Relaxed structures from a DFT study of these cases:
- Mo(CO)6 adsorbed on a full inhibitor layer of 1-hexyne (bound by BuCCH → C6H9* + ½ H2; 5.6 per nm²) on bare TiN(100)
- the reaction Mo(CO)6 → Mo(CO)5* + CO* at a full inhibitor layer of 1-hexyne (bound by BuCCH → C6H9* + ½ H2; 5.6 per nm²) on bare TiN(100)
- Mo(CO)6 adsorbed on a full inhibitor layer of 1-hexyne (bound by BuCCH → C6H9* + ½ H2; 5.6 per nm²), less one molecule per cell, on bare TiN(100)
- the reaction Mo(CO)6 → Mo(CO)5* + CO* at a full inhibitor layer of 1-hexyne (bound by BuCCH → C6H9* + ½ H2; 5.6 per nm²), less one molecule per cell, on bare TiN(100)

They can include metastable forms and reference structures, such as a clean host or a free molecule. Learned potentials proposed many of the starting structures, and made any amorphous part.

A slab (C60H81MoN80O6Ti80), relaxed in r2SCAN+rVV10 with the first 80 atoms held:
308
Lattice="13.3585 0 0 0 13.3585 0 0 0 32.5" pbc="T T F"
N 0 0 6
N 6.679 0 6
Ti 4.676 0.668 6
Ti 11.355 0.668 6
N 2.672 1.336 6
N 9.351 1.336 6
Ti 0.668 2.004 6
Ti 7.347 2.004 6
N 5.343 2.672 6
N 12.023 2.672 6
Ti 3.34 3.34 6
Ti 10.019 3.34 6
N 1.336 4.008 6
N 8.015 4.008 6
Ti 6.011 4.676 6
Ti 12.691 4.676 6
N 4.008 5.343 6
N 10.687 5.343 6
Ti 2.004 6.011 6
Ti 8.683 6.011 6
N 0 6.679 6
N 6.679 6.679 6
Ti 4.676 7.347 6
Ti 11.355 7.347 6
N 2.672 8.015 6
N 9.351 8.015 6
Ti 0.668 8.683 6
Ti 7.347 8.683 6
N 5.343 9.351 6
N 12.023 9.351 6
Ti 3.34 10.019 6
Ti 10.019 10.019 6
N 1.336 10.687 6
N 8.015 10.687 6
Ti 6.011 11.355 6
Ti 12.691 11.355 6
N 4.008 12.023 6
N 10.687 12.023 6
Ti 2.004 12.691 6
Ti 8.683 12.691 6
Ti 0 0 8.112
Ti 6.679 0 8.112
N 4.676 0.668 8.112
N 11.355 0.668 8.112
Ti 2.672 1.336 8.112
Ti 9.351 1.336 8.112
N 0.668 2.004 8.112
N 7.347 2.004 8.112
Ti 5.343 2.672 8.112
Ti 12.023 2.672 8.112
N 3.34 3.34 8.112
N 10.019 3.34 8.112
Ti 1.336 4.008 8.112
Ti 8.015 4.008 8.112
N 6.011 4.676 8.112
N 12.691 4.676 8.112
Ti 4.008 5.343 8.112
Ti 10.687 5.343 8.112
N 2.004 6.011 8.112
N 8.683 6.011 8.112
Ti 0 6.679 8.112
Ti 6.679 6.679 8.112
N 4.676 7.347 8.112
N 11.355 7.347 8.112
Ti 2.672 8.015 8.112
Ti 9.351 8.015 8.112
N 0.668 8.683 8.112
N 7.347 8.683 8.112
Ti 5.343 9.351 8.112
Ti 12.023 9.351 8.112
N 3.34 10.019 8.112
N 10.019 10.019 8.112
Ti 1.336 10.687 8.112
Ti 8.015 10.687 8.112
N 6.011 11.355 8.112
N 12.691 11.355 8.112
Ti 4.008 12.023 8.112
Ti 10.687 12.023 8.112
N 2.004 12.691 8.112
N 8.683 12.691 8.112
N 0.003 0.001 10.238
N 6.687 0 10.247
Ti 4.687 0.667 10.229
Ti 11.37 0.667 10.243
Ti 0.663 1.993 10.245
Ti 7.349 2.006 10.233
Ti 3.339 3.335 10.231
Ti 10.013 3.342 10.231
N 8.012 4.01 10.247
Ti 6.01 4.679 10.235
Ti 12.693 4.679 10.229
N 4.007 5.344 10.249
Ti 2.014 6.018 10.232
Ti 8.682 6.013 10.232
N 13.353 6.674 10.247
Ti 4.67 7.346 10.244
Ti 11.34 7.351 10.223
N 9.343 8.017 10.241
Ti 0.659 8.652 10.227
Ti 7.337 8.686 10.237
N 12.022 9.356 10.242
Ti 3.376 10.003 10.23
Ti 10.012 10.013 10.229
N 1.34 10.687 10.247
Ti 6.016 11.357 10.23
Ti 12.668 11.378 10.227
N 4.008 12.023 10.249
N 10.684 12.022 10.249
Ti 2.008 12.726 10.235
Ti 8.692 12.695 10.234
N 2.676 1.341 10.254
N 9.357 1.338 10.256
N 5.346 2.674 10.253
N 12.023 2.672 10.253
N 1.336 4.007 10.254
N 10.685 5.344 10.253
N 6.678 6.68 10.254
N 2.672 8.017 10.251
N 5.348 9.349 10.251
N 8.015 10.69 10.254
Ti 12.016 9.361 12.241
Ti 1.339 10.68 12.222
Ti 4.016 12.027 12.25
N 11.353 0.646 12.304
N 4.706 0.659 12.298
Ti 9.367 1.339 12.269
N 7.35 2 12.331
Ti 5.344 2.672 12.262
N 3.343 3.342 12.292
N 9.997 3.359 12.296
Ti 1.342 4.015 12.26
N 12.685 4.649 12.294
N 5.995 4.684 12.314
Ti 10.683 5.352 12.264
N 1.984 6.022 12.311
N 8.683 6.012 12.317
Ti 6.681 6.68 12.262
N 4.674 7.341 12.336
N 11.334 7.364 12.289
Ti 2.662 8.015 12.271
N 0.658 8.69 12.341
N 7.349 8.687 12.315
N 10.012 10.013 12.31
Ti 8.014 10.693 12.264
N 6.008 11.347 12.304
N 12.714 11.345 12.313
N 2.016 12.68 12.346
N 8.708 12.69 12.307
Ti 0.014 13.353 12.289
N 0.675 2.015 12.361
N 3.335 10.025 12.356
Ti 6.687 0.012 12.503
Ti 2.679 1.345 12.501
Ti 12.026 2.69 12.476
Ti 8.027 4.003 12.508
Ti 4.015 5.342 12.516
Ti 13.34 6.681 12.459
Ti 9.356 8.026 12.516
Ti 5.352 9.363 12.527
Ti 10.678 12.024 12.479
C 3.062 1.364 14.534
C 11.564 2.511 14.489
C 3.727 5.195 14.545
C 12.944 6.401 14.477
H 1.566 7.778 14.548
C 6.897 13.085 14.524
O 0.145 0.053 14.552
C 7.823 4.053 14.553
C 9.278 7.967 14.565
C 5.412 9.283 14.591
C 10.87 11.731 14.559
H 12.878 9.214 14.831
H 2.712 9.112 14.964
H 0.63 10.581 15.019
C 10.923 2.075 15.444
C 2.069 8.317 15.357
C 12.451 5.96 15.512
C 11.442 11.23 15.524
C 7.31 12.537 15.543
C 0.025 0.379 15.632
C 3.723 1.269 15.567
C 7.273 4.216 15.638
C 3.099 4.959 15.575
C 0.063 9.815 15.571
C 9.011 7.762 15.745
H 2.711 7.584 15.84
C 5.252 9.007 15.777
C 1.012 8.878 16.297
C 12.352 10.536 16.414
H 9.157 1.601 16.451
H 10.472 0.452 16.65
H 5.51 1.544 16.609
C 10.243 1.527 16.598
H 1.298 5.031 16.593
H 10.816 5.279 16.604
C 11.906 5.367 16.716
H 0.432 8.057 16.728
H 7.469 10.846 16.73
C 7.807 11.891 16.738
H 8.904 11.856 16.683
C 4.525 1.084 16.76
H 5.585 3.953 16.815
H 12.271 4.334 16.778
C 2.325 4.688 16.769
H 4.727 0.012 16.856
H 2.26 3.601 16.905
C 6.566 4.44 16.881
H 6.346 5.513 16.969
C 8.664 7.467 17.12
C 4.892 8.599 17.122
H 1.503 9.396 17.124
H 11.836 9.827 17.068
H 12.862 11.301 17.069
H 5.12 7.53 17.244
H 7.569 7.466 17.213
H 3.801 8.668 17.209
O 3.07 11.604 17.27
H 8.984 6.443 17.354
C 10.656 2.21 17.906
H 11.743 2.305 17.925
H 10.254 3.226 17.919
C 2.119 11.615 17.909
H 7.614 0.282 17.981
C 2.877 5.344 18.045
C 12.242 6.104 18.018
H 2.732 6.43 17.985
H 11.8 7.105 17.999
H 10.335 8.472 18.039
H 8.877 9.434 17.989
C 7.367 12.575 18.037
H 2.823 1.333 18.063
C 3.883 1.606 18.052
H 3.915 2.7 18.051
H 7.449 2.883 18.086
C 7.297 3.968 18.141
H 3.959 5.185 18.097
H 13.325 6.255 18.084
H 6.28 12.518 18.123
H 8.295 4.417 18.176
C 9.25 8.421 18.167
H 5.279 10.448 18.155
H 6.575 9.274 18.302
C 5.487 9.383 18.291
C 0.357 0.308 18.89
O 0.4 1.451 18.918
H 10.549 0.412 19.062
H 9.091 1.374 19.105
C 10.183 1.443 19.13
Mo 0.44 11.631 19.077
H 12.2 4.331 19.22
H 1.139 4.939 19.247
H 10.674 5.176 19.151
C 11.757 5.332 19.237
H 9.097 11.956 19.151
C 4.56 1.074 19.308
H 5.632 1.301 19.27
H 5.527 3.879 19.349
C 2.222 4.802 19.308
H 7.716 10.894 19.306
C 8.007 11.947 19.265
H 4.486 13.338 19.313
H 2.379 3.721 19.359
C 6.526 4.326 19.403
H 6.371 5.412 19.43
H 3.801 8.943 19.542
C 0.634 9.638 19.491
C 8.929 7.966 19.586
C 4.896 8.899 19.61
H 9.288 6.938 19.714
H 5.141 7.838 19.747
H 7.841 7.922 19.718
O 0.803 8.55 19.808
C 12.121 11.723 20.251
C 10.624 2.059 20.45
H 11.713 2.105 20.52
H 10.624 8.954 20.507
H 7.928 0.314 20.582
H 2.888 1.436 20.643
C 3.962 1.627 20.594
H 10.246 3.078 20.553
C 2.758 5.465 20.569
C 12.076 6.008 20.561
H 2.566 6.541 20.559
H 11.634 7.004 20.614
H 9.129 9.868 20.621
C 1.541 11.942 20.641
C 7.619 12.625 20.571
H 4.107 2.708 20.666
H 7.387 2.793 20.672
C 7.223 3.874 20.677
H 3.84 5.326 20.654
H 13.153 6.124 20.695
C 9.544 8.86 20.653
H 5.073 10.752 20.714
H 6.537 12.6 20.721
H 8.199 4.355 20.779
C 5.36 9.702 20.815
H 6.447 9.666 20.926
O 11.237 11.819 20.972
H 10.258 1.478 21.299
H 11.694 5.427 21.403
H 8.086 12.136 21.428
H 4.419 1.17 21.473
H 2.299 5.05 21.468
H 6.637 4.117 21.565
O 2.218 12.11 21.559
H 9.38 8.461 21.655
H 4.917 9.328 21.739

A slab (C60H81MoN80O6Ti80), relaxed in r2SCAN+rVV10 with the first 80 atoms held:
308
Lattice="13.3585 0 0 0 13.3585 0 0 0 32.5" pbc="T T F"
N 0 0 6
N 6.679 0 6
Ti 4.676 0.668 6
Ti 11.355 0.668 6
N 2.672 1.336 6
N 9.351 1.336 6
Ti 0.668 2.004 6
Ti 7.347 2.004 6
N 5.343 2.672 6
N 12.023 2.672 6
Ti 3.34 3.34 6
Ti 10.019 3.34 6
N 1.336 4.008 6
N 8.015 4.008 6
Ti 6.011 4.676 6
Ti 12.691 4.676 6
N 4.008 5.343 6
N 10.687 5.343 6
Ti 2.004 6.011 6
Ti 8.683 6.011 6
N 0 6.679 6
N 6.679 6.679 6
Ti 4.676 7.347 6
Ti 11.355 7.347 6
N 2.672 8.015 6
N 9.351 8.015 6
Ti 0.668 8.683 6
Ti 7.347 8.683 6
N 5.343 9.351 6
N 12.023 9.351 6
Ti 3.34 10.019 6
Ti 10.019 10.019 6
N 1.336 10.687 6
N 8.015 10.687 6
Ti 6.011 11.355 6
Ti 12.691 11.355 6
N 4.008 12.023 6
N 10.687 12.023 6
Ti 2.004 12.691 6
Ti 8.683 12.691 6
Ti 0 0 8.112
Ti 6.679 0 8.112
N 4.676 0.668 8.112
N 11.355 0.668 8.112
Ti 2.672 1.336 8.112
Ti 9.351 1.336 8.112
N 0.668 2.004 8.112
N 7.347 2.004 8.112
Ti 5.343 2.672 8.112
Ti 12.023 2.672 8.112
N 3.34 3.34 8.112
N 10.019 3.34 8.112
Ti 1.336 4.008 8.112
Ti 8.015 4.008 8.112
N 6.011 4.676 8.112
N 12.691 4.676 8.112
Ti 4.008 5.343 8.112
Ti 10.687 5.343 8.112
N 2.004 6.011 8.112
N 8.683 6.011 8.112
Ti 0 6.679 8.112
Ti 6.679 6.679 8.112
N 4.676 7.347 8.112
N 11.355 7.347 8.112
Ti 2.672 8.015 8.112
Ti 9.351 8.015 8.112
N 0.668 8.683 8.112
N 7.347 8.683 8.112
Ti 5.343 9.351 8.112
Ti 12.023 9.351 8.112
N 3.34 10.019 8.112
N 10.019 10.019 8.112
Ti 1.336 10.687 8.112
Ti 8.015 10.687 8.112
N 6.011 11.355 8.112
N 12.691 11.355 8.112
Ti 4.008 12.023 8.112
Ti 10.687 12.023 8.112
N 2.004 12.691 8.112
N 8.683 12.691 8.112
N 0.001 0.002 10.225
N 6.685 0.001 10.242
Ti 4.684 0.665 10.229
Ti 11.383 0.67 10.25
Ti 7.345 2.009 10.227
Ti 3.338 3.333 10.233
Ti 10.017 3.343 10.231
N 8.014 4.01 10.25
Ti 6.011 4.678 10.234
Ti 12.695 4.679 10.234
N 4.007 5.34 10.246
Ti 2.012 6.016 10.225
Ti 8.684 6.012 10.236
N 13.355 6.674 10.249
Ti 4.674 7.34 10.232
Ti 11.345 7.347 10.23
N 2.672 8.018 10.246
N 9.345 8.016 10.247
Ti 0.655 8.652 10.229
Ti 7.339 8.688 10.236
N 5.348 9.348 10.246
N 12.023 9.356 10.248
Ti 3.373 10.01 10.222
Ti 10.017 10.009 10.231
Ti 6.017 11.357 10.225
Ti 12.669 11.389 10.244
N 4.005 12.025 10.247
N 10.685 12.025 10.246
Ti 1.991 12.731 10.248
Ti 8.692 12.695 10.227
N 2.673 1.34 10.257
N 9.357 1.34 10.252
Ti 0.658 1.985 10.258
N 5.344 2.673 10.252
N 12.025 2.674 10.254
N 1.337 4.004 10.255
N 10.687 5.344 10.254
N 6.681 6.68 10.253
N 1.337 10.687 10.254
N 8.018 10.689 10.253
Ti 2.678 8.013 12.248
Ti 12.019 9.354 12.25
Ti 1.342 10.676 12.229
Ti 4.014 12.028 12.248
Ti 0.007 0 12.338
N 4.706 0.661 12.293
N 11.34 0.669 12.308
Ti 9.36 1.342 12.257
N 7.348 1.995 12.323
Ti 5.345 2.674 12.26
N 3.345 3.337 12.301
N 10.002 3.355 12.313
Ti 1.347 4.01 12.264
N 5.993 4.687 12.313
N 12.689 4.657 12.301
Ti 10.685 5.352 12.263
N 1.992 6.023 12.298
N 8.682 6.006 12.32
Ti 6.68 6.681 12.259
N 4.673 7.332 12.308
N 11.341 7.359 12.305
N 7.343 8.691 12.317
N 3.329 10.026 12.337
N 10.014 10.01 12.314
Ti 8.012 10.693 12.263
N 6.005 11.339 12.299
N 12.697 11.335 12.347
N 2.023 12.673 12.348
N 8.693 12.699 12.283
N 0.682 2.027 12.363
N 0.672 8.687 12.371
Ti 6.694 0.013 12.494
Ti 2.678 1.341 12.512
Ti 12.027 2.696 12.515
Ti 8.025 4.005 12.51
Ti 4.012 5.348 12.517
Ti 0.013 6.678 12.484
Ti 9.354 8.03 12.512
Ti 5.344 9.364 12.503
Ti 10.675 12.039 12.47
C 3.044 1.252 14.545
C 11.718 2.606 14.544
C 3.671 5.223 14.542
C 13.076 6.437 14.512
C 10.553 11.922 14.53
C 6.859 13.026 14.507
C 7.746 3.971 14.553
C 9.173 7.928 14.568
C 5.206 9.166 14.55
C 0.074 13.316 14.556
H 12.84 10.427 14.997
H 1.304 8.62 15.141
C 3.048 4.888 15.548
H 12.278 8.825 15.467
C 7.064 12.366 15.523
C 3.667 1.002 15.574
C 11.134 2.223 15.555
C 7.123 3.976 15.612
C 12.453 6.268 15.556
C 4.87 8.704 15.637
C 10.58 11.419 15.647
C 8.739 7.584 15.664
O 0.182 13.202 15.676
C 12.893 9.673 15.791
C 0.968 9.214 15.993
H 1.653 10.057 16.117
H 9.377 1.67 16.522
H 7.959 10.784 16.533
H 1.249 4.668 16.559
H 10.823 5.52 16.612
H 5.426 1.112 16.678
C 10.46 1.675 16.711
H 2.376 3.341 16.748
H 5.41 3.482 16.686
C 2.31 4.436 16.711
C 7.232 11.583 16.727
H 10.752 0.618 16.795
C 4.423 0.675 16.767
C 6.346 4.037 16.833
C 11.67 6.2 16.771
H 7.107 7.087 16.842
H 10.179 9.739 16.782
H 4.584 12.95 16.79
H 4.688 7.066 16.91
C 8.202 7.089 16.917
H 11.226 7.192 16.934
C 4.431 8.133 16.894
H 3.334 8.16 16.922
H 1.055 8.566 16.872
C 10.772 10.659 16.861
H 6.285 11.072 16.937
H 6.036 5.078 16.995
H 8.497 6.036 17.023
C 12.25 10.265 17.045
H 12.821 11.191 17.303
H 10.413 11.199 17.746
H 12.302 9.519 17.849
H 8.642 12.84 17.773
H 12.706 4.714 17.924
O 3.011 11.374 17.949
H 7.247 2.45 17.985
C 10.753 2.388 18.036
H 10.333 3.399 18.006
C 2.79 5.037 18.041
C 12.435 5.769 18.026
C 7.656 12.402 17.954
H 2.733 0.769 18.107
C 3.767 1.124 18.076
H 3.713 2.216 18.086
C 7.064 3.526 18.087
H 3.881 4.957 18.102
H 2.563 6.109 18.055
H 0.015 6.33 18.1
C 4.976 8.831 18.144
H 8.246 8.889 18.104
H 4.772 9.9 18.07
H 6.965 13.242 18.07
H 11.833 2.5 18.155
H 8.051 3.998 18.161
C 8.616 7.862 18.173
H 9.707 7.931 18.219
H 6.064 8.73 18.177
C 1.991 11.264 18.457
O 0.108 0.945 19.021
H 9.086 1.554 19.099
H 10.622 5.513 19.144
C 0.041 13.162 19.079
H 10.534 0.577 19.16
C 10.174 1.613 19.211
H 2.366 3.289 19.223
H 1.078 4.459 19.203
H 8.463 10.822 19.17
C 7.659 11.564 19.227
C 4.527 0.64 19.303
H 5.543 1.048 19.276
H 5.275 3.346 19.263
C 6.262 3.812 19.349
C 2.164 4.364 19.255
C 11.606 5.976 19.287
H 3.26 8.303 19.309
H 6.725 10.992 19.276
H 4.639 12.909 19.253
H 6.079 4.892 19.414
H 11.416 7.05 19.412
H 7.008 7.171 19.423
C 8.103 7.208 19.449
C 4.35 8.283 19.417
Mo 0.184 11.141 19.383
H 8.437 6.165 19.478
H 4.611 7.224 19.532
C 0.564 9.204 19.887
O 0.842 8.155 20.255
C 11.713 11.05 20.311
H 12.44 4.354 20.454
C 12.254 5.425 20.548
C 7.813 12.383 20.5
H 8.741 12.957 20.495
C 3.855 1.033 20.611
C 10.523 2.204 20.567
H 7.151 2.262 20.584
C 6.95 3.336 20.62
H 10.213 3.25 20.631
C 2.666 4.942 20.571
H 2.446 6.01 20.641
H 4.461 10.112 20.574
H 6.985 13.087 20.61
H 2.828 0.661 20.652
H 3.814 2.12 20.724
H 11.6 2.17 20.743
H 3.749 4.823 20.666
H 13.208 5.912 20.747
C 8.566 7.932 20.706
H 8.246 8.976 20.7
C 4.753 9.061 20.66
H 7.908 3.843 20.758
H 9.657 7.927 20.78
H 5.835 9.034 20.81
O 10.719 10.993 20.875
C 1.017 11.6 21.08
H 10.032 1.663 21.379
H 2.2 4.449 21.427
H 11.613 5.574 21.42
H 7.827 11.743 21.385
H 4.388 0.629 21.474
H 6.339 3.531 21.503
H 8.169 7.465 21.609
H 4.281 8.658 21.558
O 1.513 11.871 22.084

A slab (C54H81N80Ti80), relaxed in r2SCAN+rVV10 with the first 80 atoms held:
295
Lattice="13.3585 0 0 0 13.3585 0 0 0 27.5" pbc="T T F"
N 0 0 6
N 6.679 0 6
Ti 4.676 0.668 6
Ti 11.355 0.668 6
N 2.672 1.336 6
N 9.351 1.336 6
Ti 0.668 2.004 6
Ti 7.347 2.004 6
N 5.343 2.672 6
N 12.023 2.672 6
Ti 3.34 3.34 6
Ti 10.019 3.34 6
N 1.336 4.008 6
N 8.015 4.008 6
Ti 6.011 4.676 6
Ti 12.691 4.676 6
N 4.008 5.343 6
N 10.687 5.343 6
Ti 2.004 6.011 6
Ti 8.683 6.011 6
N 0 6.679 6
N 6.679 6.679 6
Ti 4.676 7.347 6
Ti 11.355 7.347 6
N 2.672 8.015 6
N 9.351 8.015 6
Ti 0.668 8.683 6
Ti 7.347 8.683 6
N 5.343 9.351 6
N 12.023 9.351 6
Ti 3.34 10.019 6
Ti 10.019 10.019 6
N 1.336 10.687 6
N 8.015 10.687 6
Ti 6.011 11.355 6
Ti 12.691 11.355 6
N 4.008 12.023 6
N 10.687 12.023 6
Ti 2.004 12.691 6
Ti 8.683 12.691 6
Ti 0 0 8.112
Ti 6.679 0 8.112
N 4.676 0.668 8.112
N 11.355 0.668 8.112
Ti 2.672 1.336 8.112
Ti 9.351 1.336 8.112
N 0.668 2.004 8.112
N 7.347 2.004 8.112
Ti 5.343 2.672 8.112
Ti 12.023 2.672 8.112
N 3.34 3.34 8.112
N 10.019 3.34 8.112
Ti 1.336 4.008 8.112
Ti 8.015 4.008 8.112
N 6.011 4.676 8.112
N 12.691 4.676 8.112
Ti 4.008 5.343 8.112
Ti 10.687 5.343 8.112
N 2.004 6.011 8.112
N 8.683 6.011 8.112
Ti 0 6.679 8.112
Ti 6.679 6.679 8.112
N 4.676 7.347 8.112
N 11.355 7.347 8.112
Ti 2.672 8.015 8.112
Ti 9.351 8.015 8.112
N 0.668 8.683 8.112
N 7.347 8.683 8.112
Ti 5.343 9.351 8.112
Ti 12.023 9.351 8.112
N 3.34 10.019 8.112
N 10.019 10.019 8.112
Ti 1.336 10.687 8.112
Ti 8.015 10.687 8.112
N 6.011 11.355 8.112
N 12.691 11.355 8.112
Ti 4.008 12.023 8.112
Ti 10.687 12.023 8.112
N 2.004 12.691 8.112
N 8.683 12.691 8.112
N 0 0.002 10.248
N 6.684 0 10.245
Ti 4.683 0.667 10.23
Ti 11.359 0.677 10.23
Ti 0.663 2.009 10.236
Ti 7.348 2.006 10.232
N 12.025 2.678 10.249
Ti 3.339 3.332 10.235
Ti 10.02 3.342 10.235
Ti 6.012 4.677 10.233
Ti 12.695 4.684 10.24
N 4.007 5.34 10.249
Ti 2.008 6.011 10.23
Ti 8.684 6.01 10.235
N 13.356 6.676 10.249
Ti 4.675 7.341 10.232
Ti 11.348 7.35 10.233
N 2.673 8.015 10.245
N 9.347 8.016 10.248
Ti 0.657 8.652 10.228
Ti 7.342 8.685 10.234
N 5.349 9.348 10.246
N 12.022 9.351 10.247
Ti 3.373 10.009 10.223
Ti 10.017 10.011 10.233
Ti 6.011 11.359 10.228
Ti 12.658 11.366 10.223
N 4.007 12.024 10.246
N 10.683 12.024 10.243
Ti 2.013 12.725 10.228
Ti 8.692 12.69 10.229
N 2.673 1.341 10.251
N 9.352 1.339 10.251
N 5.345 2.673 10.252
N 1.337 4.009 10.255
N 8.015 4.007 10.251
N 10.688 5.344 10.253
N 6.681 6.679 10.252
N 1.337 10.688 10.251
N 8.015 10.688 10.253
Ti 2.674 8.013 12.246
Ti 1.338 10.688 12.231
Ti 4.011 12.026 12.248
Ti 13.353 0.002 12.251
N 4.699 0.662 12.3
N 11.355 0.672 12.303
Ti 9.356 1.336 12.256
N 0.68 2.003 12.339
N 7.347 1.992 12.324
Ti 5.343 2.671 12.259
N 3.342 3.329 12.301
N 10.013 3.346 12.336
Ti 1.347 4.014 12.266
N 5.993 4.685 12.313
N 12.695 4.68 12.336
Ti 10.686 5.349 12.26
N 1.99 6.024 12.302
N 8.683 6.004 12.315
Ti 6.681 6.68 12.259
N 4.672 7.33 12.312
N 11.344 7.355 12.309
N 0.677 8.701 12.341
N 7.344 8.69 12.313
Ti 12.023 9.349 12.251
N 3.331 10.026 12.332
N 10.016 10.018 12.332
Ti 8.009 10.693 12.26
N 6.002 11.34 12.304
N 12.703 11.352 12.322
N 1.997 12.68 12.345
N 8.697 12.692 12.297
Ti 6.682 0.01 12.496
Ti 2.662 1.333 12.505
Ti 12.03 2.679 12.504
Ti 8.026 4.006 12.508
Ti 4.018 5.346 12.51
Ti 0.01 6.685 12.508
Ti 9.354 8.029 12.513
Ti 5.345 9.362 12.498
Ti 10.679 12.024 12.487
C 11.999 2.602 14.55
C 7.742 3.979 14.547
C 3.662 5.189 14.536
C 5.244 9.164 14.549
C 10.811 12.07 14.542
C 6.833 13.042 14.518
C 2.949 1.198 14.553
C 13.213 6.843 14.566
C 9.193 7.909 14.557
H 0.165 11.146 14.757
H 2.43 9.983 14.978
H 2.562 11.728 15.276
C 2.982 4.86 15.507
C 7.159 12.436 15.535
C 3.501 0.879 15.603
C 7.132 3.943 15.612
C 4.902 8.725 15.642
C 2.115 10.796 15.64
C 12.812 7.187 15.675
C 8.773 7.549 15.653
C 0.603 10.916 15.738
C 11.279 12.072 15.676
C 11.88 2.506 15.766
H 0.169 9.952 16.026
H 0.474 12.98 16.344
H 8.254 10.915 16.421
H 1.144 4.854 16.468
H 2.06 3.358 16.608
C 2.155 4.453 16.625
H 2.555 10.583 16.619
H 5.484 3.311 16.713
C 7.578 11.727 16.724
C 0.157 11.997 16.714
C 4.183 0.458 16.811
H 5.23 0.783 16.756
H 7.131 7.031 16.802
H 3.333 8.077 16.836
H 11.693 8.549 16.764
H 4.224 12.718 16.827
C 6.385 3.925 16.851
C 8.225 7.064 16.902
C 12.286 7.641 16.947
C 4.424 8.19 16.9
C 11.992 12 16.935
H 8.544 6.022 17.041
H 4.807 7.17 17.034
H 6.012 4.938 17.054
C 11.703 2.472 17.2
H 6.708 11.244 17.19
H 9.12 13.129 17.247
H 10.614 4.325 17.315
H 11.572 6.901 17.33
H 10.843 1.835 17.448
H 12.342 4.498 17.544
H 11.703 11.079 17.458
H 0.783 8.547 17.594
H 11.709 12.83 17.593
H 12.58 2.01 17.676
H 0.648 11.843 17.684
C 8.287 12.623 17.747
C 11.484 3.867 17.799
H 7.441 2.371 17.912
C 2.68 4.913 17.99
H 2.724 6.007 18.006
C 13.342 7.933 18.024
H 8.256 8.919 18.003
H 4.392 10.054 17.989
H 7.596 0.048 18.079
H 2.495 0.661 18.145
C 3.549 0.96 18.112
H 3.559 2.056 18.116
C 7.173 3.422 18.066
H 8.119 3.971 18.14
H 3.71 4.563 18.125
C 8.586 7.884 18.143
C 4.769 9.034 18.132
H 5.858 9.121 18.222
H 0.455 6.993 18.334
H 9.675 7.923 18.254
H 9.479 11.056 18.602
H 12.271 9.575 18.894
C 8.791 11.837 18.948
H 0.782 4.746 18.98
H 1.789 3.325 19.136
C 1.815 4.421 19.142
C 12.738 8.642 19.229
C 4.282 0.431 19.336
H 5.34 0.713 19.271
H 5.413 3.081 19.25
C 11.289 3.818 19.307
H 6.868 7.324 19.306
H 3.099 8.323 19.272
H 4.263 12.693 19.32
C 6.379 3.588 19.355
H 10.439 5.809 19.434
C 7.959 7.303 19.404
C 4.181 8.436 19.401
H 7.948 11.313 19.416
H 10.38 3.249 19.534
H 6.148 4.651 19.495
H 8.231 6.244 19.49
H 4.572 7.42 19.539
H 10.326 13.253 19.532
H 11.927 8.032 19.642
H 12.119 3.264 19.762
H 12.159 5.734 19.811
C 11.208 5.206 19.925
H 1.191 9.599 19.937
C 9.485 12.717 19.979
C 0.399 8.948 20.316
H 8.797 0.107 20.38
H 7.307 1.983 20.476
C 2.309 4.923 20.491
H 2.306 6.016 20.524
H 4.052 10.28 20.535
C 3.692 0.941 20.643
C 7.11 3.053 20.577
H 8.122 9.106 20.596
C 4.47 9.274 20.638
H 2.645 0.643 20.741
H 3.725 2.033 20.687
H 8.074 3.554 20.706
H 3.336 4.596 20.678
H 0.872 8.032 20.681
C 8.383 8.047 20.663
H 9.465 7.986 20.804
H 5.547 9.38 20.796
H 9.868 12.132 20.818
H 10.974 5.169 20.991
H 13.297 9.448 21.17
H 1.688 4.56 21.313
H 4.233 0.556 21.509
H 6.532 3.2 21.491
H 4.043 8.826 21.537
H 7.906 7.638 21.555
